## GaPd7P2Te2 (#139)
DFT-r2SCAN results
density of electronic states at εF: 0.27 per eV per atom

## YCo6Si6 (yttrium cobalt silicide) (#191)
DFT-r2SCAN results
electron occupation of the 4d subshell per yttrium atom: 2.6
centroid of the occupied Y 4d PDOS (EF = 0): -3.98 eV
electron occupation of the 3d subshell per cobalt atom: 8.0
centroid of the occupied Co 3d PDOS (EF = 0): -2.03 eV
electron occupation of the 3p subshell per silicon atom: 2.8
centroid of the occupied Si 3p PDOS (EF = 0): -4.37 eV

## intermetallic SrMg5Ir2 (#71)
DFT-r2SCAN results
EFG Vzz (Sr): 7.98 ×10²¹ V/m²
Sr quadrupolar asymmetry parameter ηQ: 0.02
Sr quadrupolar coupling constant CQ (absolute value): 58.8 MHz
highest Sr NQR frequency: 9.81 MHz

## C3H5N5O3Zn (#9)
r2SCAN+rVV10 results
energy above the convex hull: 60 meV atom⁻¹
cohesive energy: 4.65 eV atom⁻¹
mass density: 2.33 g cm⁻³

## intermetallic WNi2Pt6 (#12)
DFT-r2SCAN results
electron occupation of the 5d subshell per tungsten atom: 4.8
centroid of the occupied W 5d PDOS (EF = 0): -3.98 eV
electron occupation of the 3d subshell per nickel atom: 8.8
centroid of the occupied Ni 3d PDOS (EF = 0): -1.62 eV
electron occupation of the 5d subshell per platinum atom: 8.9
centroid of the occupied Pt 5d PDOS (EF = 0): -3.93 eV

## beta-V2Mn2O7 (#12)
r2SCAN+U results
⟨q_Bader⟩(Mn): 1.64 e
⟨q_Bader⟩(V): 2.31 e
⟨q_Bader⟩(O): -1.13 e

## C15H18FeLiN (#2)
r2SCAN+rVV10 shifted to the HSE06 gap results
E_onset (direct absorption, α = 1/μm): 4.72 eV
computed absorption onset energy minus bandgap: 0.03 eV
E_onset (direct absorption, α = 10/μm): 6.15 eV
direct-transition absorption coefficient α(589 nm): 0.00 per μm
photovoltaic efficiency limit of a 0.5 μm film from direct optical transitions: 0.0 %

## TiSbS2 (#15)
DFT-r2SCAN results
CIELAB lightness: 75
CIELAB red-green coordinate a*: -2
CIELAB b*: 11
C* value in CIELAB color space: 11

## MgNi6Si4 (P-6m2)
DFT-r2SCAN results
ε″ (interband, 3 eV): 11
ε″ (interband, 5 eV): 9.2

## CrP2O7 (#4)
r2SCAN+U results
first-order pressure coefficient of the electronic gap: 6.9 meV/GPa
computed band gap volume deformation potential: -0.42 eV
volume scaling exponent of the magnetic moment: 0.40
bulk modulus −V(∂P/∂V): 61.5 GPa

## C13H10FNO (#4)
r2SCAN+rVV10 results
average electron effective mass: 5.40 mₑ

## Ag3ThI2Br6 (C2/m)
r2SCAN+rVV10 results
volume-normalised absorption cross-section of a small spherical particle in water over 400–700 nm: 1.7 μm²/μm³
volume-normalised absorption cross-section of a small spherical particle in water over 700–1350 nm: 5.6 μm²/μm³

## BaGa2Se4 (barium gallium selenide) (#66)
r2SCAN+rVV10 results
Ga quadrupolar coupling constant CQ (absolute value): 7.28 MHz
highest Ga NQR frequency: 3.69 MHz

## Zn2MnBa2As2O2 (#139)
DFT-r2SCAN results
density of electronic states at εF: 0.051 per eV per atom

## RhSbSe3 (#62)
DFT-r2SCAN results
ratio of bulk to shear moduli (K/G): 1.68
longitudinal elastic wave velocity (vl): 3.49 km/s
transverse speed of sound: 2.01 km/s
average acoustic velocity: 2.24 km/s
T_Debye: 234 K
theoretical minimum κL: 0.52 W/mK

## ScHf2ZrP4 (scandium hafnium zirconium phosphide) (#10)
DFT-r2SCAN results
shortest Hf–P bond length: 2.61 Å
shortest Sc–P bond length: 2.64 Å
shortest Zr–P bond length: 2.65 Å